DFT results

[r2SCAN+rVV10] GeS2 (amorphous), reaction S-S + HCl → S-Cl + H-S of one molecule with one S-S bond, at one 2.06 Å bond picked for a low product, with the attacked S bonded to 1 S and 1 Ge, and the leaving S to 1 S and 1 Ge at an angle of 114° to the bond, in the product (remark: a learned potential made the glass): S(attacked)–S(leaving) distance = 3.16 Å, S(attacked)–Cl(molecule) distance = 2.04 Å, d(Cl_molecule–H_transferred) = 6.27 Å, leaving S–transferred H separation = 1.35 Å